When the monoclinic Ga3Y5 (021) surface (space group C2/m, monoclinic) (top layer Y, then Y and Ga) is calculated with r2SCAN meta-GGA, the surface energy per unit area is 1.13 J/m2. We ran r²SCAN+rVV10 on the CuAu-ordered copper indium selenide (100) surface (top layer a half-occupied layer of InSe, then CuSe) and found that its surface energy per unit area is 0.62 J/m2. When the monoclinic WCdSr2O6 (010) surface (top layer O, then O) is calculated with r2SCAN meta-GGA, the surface energy per unit area is 1.05 J/m2. When the C11b Ni2Ta (110) surface (top layer Ni2Ta, then Ni2Ta) is calculated with r2SCAN meta-GGA, the surface energy per unit area is 2.32 J/m2. When the monoclinic RhTa2S6 (40-1) surface (space group C2/m, monoclinic) (top layer S, then S, Ta, S and Rh) is calculated with r²SCAN+rVV10, the surface energy per unit area is 0.34 J/m2. When the orthorhombic NiCu2F5 (010) surface (space group Cmcm, orthorhombic) (top layer 2 F, then 2 Cu) is calculated with r2SCAN meta-GGA, the surface energy per unit area is 0.29 J/m2. We ran r2SCAN meta-GGA on the beta-Mn-type Co2Mo3N (100) surface (top layer Mo, then Co) and found that its surface energy per unit area is 2.92 J/m2. We ran r2SCAN meta-GGA on the 6H-carborundum (11-20) surface (top layer SiC, then SiC) and found that its surface energy per unit area is 3.09 J/m2. As measured, SiC (hexagonal, P63mc) has a mean surface energy of 3 J/m². We ran r2SCAN meta-GGA on the trigonal Nb2HfC3 (0001) surface (space group P-3m1, trigonal) (top layer a half-occupied layer of Hf, then C) and found that its surface energy per unit area is 3.91 J/m2. We ran r2SCAN meta-GGA on the (100) surface of Au (space group Im-3m) (ending in half a plane of Au over Au) and found that its surface energy per unit area is 1.12 J/m2. Experiment gives Au (Fm-3m) a mean surface energy of 1.37 J/m² (measurement temperature uncertain). When the (001) surface of CaV3O8 (space group C2/m) (ending in half a plane of Ca over O) is calculated with r²SCAN+U, the surface energy per unit area is 0.69 J/m2. When the tetragonal AgIrTi4 (100) surface (space group P4/mmm, tetragonal) (top layer a half-occupied layer of Ti2Ag, then Ti2Ir) is calculated with r2SCAN meta-GGA, the surface energy per unit area is 2.29 J/m2. We ran r²SCAN+U on the tetragonal CrBaF4 (001) surface (space group I4/mcm, tetragonal) (top layer a half-occupied layer of Cr, then 2 F) and found that its surface energy per unit area is 0.45 J/m2. When the orthorhombic Pd3K2S4 (001) surface (space group Fddd, orthorhombic) (top layer K, then 2 S) is calculated with r2SCAN meta-GGA, the surface energy per unit area is 0.12 J/m2. We ran r²SCAN+rVV10 on the (0001) face of rhombohedral HfSe2 (hafnium(IV) selenide) (space group R-3m, rhombohedral) (top layer Se, then Hf) and found that its surface energy per unit area is 0.14 J/m2. We ran r²SCAN+rVV10 on the tetragonal In3AgAs2S2 (114) surface (space group P-4m2, tetragonal) (top layer In3AgAs2S2, then In3AgAs2S2) and found that its surface energy per unit area is 0.60 J/m2. We ran r2SCAN meta-GGA on the orthorhombic AlIr4Sc3 (011) surface (space group Pmmm, orthorhombic) (top layer a half-occupied layer of IrAl, then ScIr) and found that its surface energy per unit area is 2.42 J/m2. When the C14 Fe2W (10-10) surface (top layer a half-occupied layer of Fe, then 2 Fe and W2Fe) is calculated with r2SCAN meta-GGA, the surface energy per unit area is 2.92 J/m2. When the orthorhombic AlNi2Nd2 (001) surface (space group Immm, orthorhombic) (top layer Nd, then Ni2Al) is calculated with r2SCAN meta-GGA, the surface energy per unit area is 1.04 J/m2. When the (110) face of kononovite (NaMgSO4F) (top layer O, then NaSO) is calculated with r2SCAN meta-GGA, the surface energy per unit area is 0.59 J/m2. We ran r²SCAN+U on the monoclinic KMnF4·H2O (10-1) surface (space group C2/c, monoclinic) (top layer H, then HO) and found that its surface energy per unit area is 0.18 J/m2. When the (10-1) surface of Ca2CrSbO6 (space group P21/c) (ending in 2 O over O) is calculated with r²SCAN+U, the surface energy per unit area is 1.59 J/m2. We ran r2SCAN meta-GGA on the orthorhombic Pd4Hf3P3 (001) surface (space group Pnma, orthorhombic) (top layer Pd, then Pd2P) and found that its surface energy per unit area is 1.69 J/m2. We ran r2SCAN meta-GGA on the (10-12) surface of CaCuP (space group P63/mmc) (ending in CuP over 2 Ca) and found that its surface energy per unit area is 1.00 J/m2.